CrTaO4 (chromium tantalate) [Cmmm, no. 65], (100) facet, film 9.7 angstroms in thickness by vdW-DF-C09 -> workfunction 4.9 eV
HfS2 (hafnium disulphide) [P63mc, no. 186], neutral S-site vacancy (site 1 of 2), supercell size: 24 atoms, chemical potential limit: Hf-rich by PET-OMat-S (machine-learned potential) (remark: doubtful: it includes the strain energy of another functional's geometry) -> formation enthalpy 1.1 eV